DFT results

Task: estimate the r2SCAN+rVV10 result for PdSe₂ [P3̄m1] (on the lattice of PdTe2).
Answer: lowest optical phonon at the zone centre (negative if imaginary) 118.8 cm⁻¹

Q: What does GGA-PBEsol give for D022 NbAl₃ (-0.5% uniaxial strain along [100])?
A: The lowest optical phonon at the zone centre (negative if imaginary) is 174.1 cm⁻¹.

Task: estimate the GGA-PBEsol result for Zn5SSe4 [I-4m2].
Answer: lowest optical phonon at the zone centre (negative if imaginary) 53.28 cm⁻¹, mean electronic relative permittivity 7.142, mean lattice thermal conductivity at 300 K 14.48 W/(m K), lattice thermal conductivity across the c axis at 300 K 16.05 W/(m K), mean lattice thermal conductivity at 300 K with a single isotope of each element 15.05 W/(m K) and long-wavelength refractive index (mean over directions) 2.672

Q: What does GGA-PBEsol give for ZrTa₂C₃ [Immm]?
A: The lowest optical phonon at the zone centre (negative if imaginary) is 129.1 cm⁻¹.

Task: estimate the r²SCAN result for YScAlN3 [P3m1] (-1.6% uniaxial strain along [1-100]).
Answer: lowest optical phonon at the zone centre (negative if imaginary) 143.2 cm⁻¹, mean lattice thermal conductivity at 300 K 7.016 W/(m K), lattice thermal conductivity across the c axis at 300 K 7.158 W/(m K), lattice thermal conductivity along the c axis at 300 K 6.730 W/(m K) and mean lattice thermal conductivity at 300 K with a single isotope of each element 7.016 W/(m K)

Task: estimate the GGA-PBEsol result for Cu2ZnPbO4 [C2/m].
Answer: lowest optical phonon at the zone centre (negative if imaginary) 71.48 cm⁻¹

Q: What does GGA-PBEsol give for BeCd₂O₃ [Imm2]?
A: The lowest optical phonon at the zone centre (negative if imaginary) is 64.63 cm⁻¹.

Task: estimate the r²SCAN result for SnGe5 [P3m1].
Answer: lowest optical phonon at the zone centre (negative if imaginary) 49.06 cm⁻¹